- Lu$_{17}$MnAl$_6$O$_{36}$(01-1) slab in P1: r2SCAN surface energy per unit area 1.7 J m⁻²
- Cu2ZnGeTe2S2 in Pmn21: r2SCAN average volume per atom 23 Å³/atom
- Pt$_5$GaP in P4/mmm: r2SCAN average volume per atom 15 Å³/atom
- Sc2CoIr5B2 in P4/mbm, (211) surface, no spin: r2SCAN surface energy per unit area 2.3 J m⁻²
- Fe$_3$Co$_4$(112) slab in I4/mmm: r2SCAN surface energy per unit area 2.9 J m⁻²
- Sr$_4$Sn$_{11}$IrO$_{16}$ in P1: r2SCAN (remark: the magnetic order is undecided) magnetic moment per atom 0.0 μB per atom
- SrAg$_6$Sn$_2$ in P4/mmm: r2SCAN bulk elastic modulus 68 GPa
- Ca$_{16}$InV$_{15}$O$_{48}$ in P-1: r²SCAN+U modulus of rigidity 100 GPa, Young's modulus (Y) 254 GPa
- Ba$_2$(O$_2$)F$_2$ in C2/m: HSE06 calculated band gap 5.0 eV
- Ge$_6$SiO$_8$ in F-43m: HSE06 calculated smallest direct gap 3.64 eV
- Bi$_3$AsTe$_6$ in R3m: r²SCAN+D4 formation energy of a surface Te vacancy 0.68 eV
- YNi7O12 in Im-3: r2SCAN average volume per atom 9 Å³/atom
- MnRh$_6$Zn$_5$ in Cmmm: r2SCAN largest atomic magnetic moment 3.62 Bohr magnetons, saturation magnetic polarisation J$_s$ 0.00 T, magnitude of the spin polarization at the Fermi level 0.00 %, ferromagnetic stabilization energy relative to the lowest competing magnetic order -51 meV per magnetic atom
- SrNiO3 in Pm-3m: r2SCAN bulk elastic modulus 158 GPa
- wurtzite-derived Mg$_2$PN$_3$: derived from a search for surface states (r²SCAN) (remark: may differ on a face or cut of like energy) bulk bandgap retention at the surface with a semilocal functional 63 %
- Li$_2$La$_2$Co$_{15}$ in R-3m: r2SCAN magnetic moment per atom 1.3 μB per atom